amorphous WO3 with 4.1 OH per nm² (a model of tungsten's native oxide) versus amorphous Si3N4 with 4.3 NH2 and 4.3 NH per nm², initial uptake of tris(acetylacetonato)ruthenium with no inhibitor, precursor at 10 Pa / transition-state theory on optB88-vdW//r²SCAN+rVV10 (no better than guessing on published processes) (remark: r2SCAN+rVV10 missed its lab check on sticking probabilities; first steps on ideal surfaces, not a film's selectivity; one patch of a glass that a learned potential made; the slab has a lower form; this approach missed its lab check on selectivity; uptake on oxidised W may be too high) / log10 of the uptake rate ratio, surface-oxidized W versus Si3N4, 150 °C 10.5 / log10 of the uptake rate ratio, surface-oxidized W versus Si3N4, 250 °C 9.8 / log10 of the uptake rate ratio, surface-oxidized W versus Si3N4, 350 °C 8.7